1. NbMoO4 (I-4m2), (100) surface, 4.0 Å film: HSE06 vacuum work function 4.21 eV
2. GaAu5Ba2, (100) surface slab, about 10 Å thick (on the ordered crystal's own axes): TM vacuum work function 3.76 eV
3. TaVRuAl (F-43m), (110) surface, 6.6 Å film: r²SCAN vacuum work function 4.60 eV
4. V3PdCu (I4mm), (110) surface, 8.5 Å film: r²SCAN+SOC vacuum work function 4.69 eV
5. tetragonal GaRh2YSi (100) (P4/nmm), 4.1 Å film: HISS (remark: doubtful) vacuum work function 4.14 eV
6. tetragonal PtMo2Ti3 (110) (P4/mmm), 4.4 Å film: r²SCAN+SOC vacuum work function 4.41 eV
7. Y3Rh2NiIn3 (P-62m), (10-10) surface, 19.3 Å film: HISS vacuum work function 3.26 eV
8. Au4Cu2Zn3, (001) film, about 12 Å thick (on the ordered crystal's own axes), with Ag for the outermost Au: HSE06 vacuum work function 4.06 eV
9. TiHf4C5, (100) surface slab, about 7 Å thick ({310} on the underlying cubic axes), with Ge for the outermost C: r²SCAN vacuum work function 3.75 eV
10. tetragonal BiSnCu2Au2 (100) (I4mm), 4.2 Å film: PBEsol vacuum work function 4.04 eV
11. Hf3Rh2NiGa3 (P-62m), (10-10) surface, 18.4 Å film: HSE12s vacuum work function 4.00 eV
12. Zr5In3, (110) film, about 8 Å thick ({101} on the underlying tetragonal axes), with Sn for the outermost In: HSE06 vacuum work function 4.06 eV